First-principles data

r2SCAN+rVV10 run on α-cristobalite SiO2(101) with 4.9 single silanols per nm², reaction O-Zr(C5H5)(OH)2* + H2O → O-Zr(OH)3* + CpH (co-reactant's ligand exchange; following O-H* + ZrCp(NMe2)3 → O-Zr(C5H5)(NMe2)2* + HNMe2 and then O-Zr(C5H5)(NMe2)2* + H2O → O-Zr(C5H5)(NMe2)(OH)* + HNMe2 and then O-Zr(C5H5)(NMe2)(OH)* + H2O → O-Zr(C5H5)(OH)2* + HNMe2; the grafted Zr is bonded to one O of the surface), 1.63 nm² cell finished: TS bond length of the new H-C bond = 1.33 Å, TS bond length of the new Zr-O bond = 2.07 Å, TS bond length of the scissile O-H bond = 1.32 Å, Zr-C distance at the transition state (a bond that the reaction breaks, shortest of 5) = 2.90 Å, Zr-C distance at the transition state (a bond that the reaction breaks, longest of 5) = 4.01 Å, lower limit for the imaginary reaction-coordinate frequency of the activated complex = 914 cm^-1